Simulation summary

At the r2SCAN with HSE06 band edges level, interstitial H in AgZn3InS5 in P1, #1 shows a (+1/-1) CTL above the VBM of 1.94 eV and a (+1/-1) CTL below the CBM of 0.47 eV.
At the r2SCAN with HSE06 band edges level, K incorporated on the Ba sublattice in BaZn3V2O8(OH)2 in R-3m, #166 (in the growth that favours it most) (remark: further charges may be stable; By its imaginary polar vibration the perfect crystal would distort at 0 K, and these numbers are for the undistorted form) shows an energy of formation for net charge -1 with the electron chemical potential at the VBM of 2.12 eV.
At the DFT-r2SCAN level, a LaMg5Ir2(011) slab in Immm, #71 (top layer half a layer of La, then Mg) shows a work function of 3.0 eV.
According to DFT-r2SCAN, a SrGaSbO(11-20) slab in P63mc, #186 (top layer SrGaSbO, then SrGaSbO) has a computed surface band gap of 1.40 eV.
At the DFT-HSE06 level, an O vacancy in lanthanum tantalate (LaTaO4) in Cmc21, #36 (site 4a at 0 0.09 0.58) (remark: further charges may be stable; The perfect crystal gains by a distortion that a defect or a carrier set off in the larger supercell, so it is probably unstable at 0 K, and these numbers are for the undistorted form) shows a (+2/+1) CTL above the VBM of 4.09 eV, a (+2/+1) CTL below the CBM of 0.87 eV, a (+1/0) CTL above the VBM of 4.21 eV and a (+1/0) CTL below the CBM of 0.75 eV.
According to r2SCAN+rVV10 with HSE06 band edges, a Cd vacancy in Cd2ZnSe3 in Imm2, #44 (in the growth that favours it most) has an energy of formation for net charge +3 with the electron chemical potential at the VBM of 2.02 eV, an energy of formation for net charge +2 with the electron chemical potential at the VBM of 1.77 eV, an energy of formation for net charge 0 with the electron chemical potential at the VBM of 2.37 eV, an energy of formation for net charge -1 with the electron chemical potential at the VBM of 2.46 eV and an energy of formation for net charge -2 with the electron chemical potential at the VBM of 3.33 eV.
At the r2SCAN+rVV10 with HSE06 band edges level, Mg incorporated on the Cu sublattice in AgCuCdGeSe4 in I-4, #82 shows a (+1/0) CTL above the VBM of 0.81 eV and a (+1/0) CTL below the CBM of 0.01 eV.
According to DFT-HSE06, Co incorporated on the Ge sublattice in Ge8Se7S in P-1, #2 (site 2i at 0.33 0.73 0.63) has an emission FWHM at 300 K for hole capture in charge state -1 of 0.24 eV.
According to r2SCAN+rVV10, a ScAs3S6(100) slab in P21/m, #11 (top layer As, then 2 S) has a surface formation energy of 0.2 J/m².
At the DFT-r2SCAN level, a neutral Zr vacancy in HfZrO4 in P21 (Zr-rich) shows a formation energy E_f of 15.6 eV.
According to r2SCAN with HSE06 band edges, S vacancy in BaRh2Ge4S6 in Pbca (site 8c at 0.0 0.55 0.0) has a number of unpaired spins in charge state +2 of 0.00, a number of unpaired spins in charge state +1 of 1, a number of unpaired spins in charge state 0 of 0.00 and a number of unpaired spins in charge state -2 of 0.00.
According to r2SCAN with HSE06 band edges, Al incorporated on the Si sublattice in Bi2Si3O9 in P63/m, #176 (in the growth that favours it most) (remark: further charges may be stable) has an energy of formation for net charge +1 with the electron chemical potential at the VBM of 2.46 eV, an energy of formation for net charge 0 with the electron chemical potential at the VBM of 1.72 eV and an energy of formation for net charge -1 with the electron chemical potential at the VBM of 2.73 eV.